## brookite TiO2 with 2 Ga for Ti and 1 O vacancy in 16 formula units, lowest arrangement found, stress-free, space group P1
r²SCAN+rVV10 results
remark: not checked against measurements; the brookite cell's phonons weren't tested
mean gallium–ligand distance: 1.918 angstrom
effective coordination number of Ga: 4.9
mean titanium–ligand distance: 1.938 angstrom
effective coordination number of Ti: 5.7

## (21-30) 180° domain wall in wurtzite Ga0.870Sc0.130N, kinked IDB*, kink spacing 2½ cells, migrating by kink motion, single random configuration of 216 sites
r²SCAN+rVV10 results
lav(Ga), domain interior: 1.951 angstrom
lav(Sc), domain interior: 2.064 angstrom
average bond length of Ga at the domain wall: 1.947 angstrom
average bond length of Sc at the domain wall: 2.060 angstrom